Calculations on N2SiTi3 in P6_3/mmc, no. 194 with r2SCAN yield a density of 4.89 g/cm³, an energy above competing phases of 42 meV/atom, a cohesive energy of 6.23 eV/atom and a states at Fermi level of 0.39 per eV per atom.